[DFT (PBEsol)] pyrite-type GeN2: median energy of the optical transitions = 7.725 eV